First-principles data

Ca₂PdCuP₂ (space group #38) / DFT (r2SCAN) (remark: doubtful) / density of electronic states g(E) within roughly 0.4 eV on either side of the Fermi level: 0.244 states/eV per atom
LaPdCuSn2 (space group Cmme), Pt substituting for Pd, 1 in 6 / DFT (r2SCAN) / a: 6.382 Å / cell length b: 6.403 Å / lattice constant c: 10.85 Å / avg. dopant–NN distance (5 neighbors): 2.686 Å / ΔV/V (per-atom volumes): 0.013 %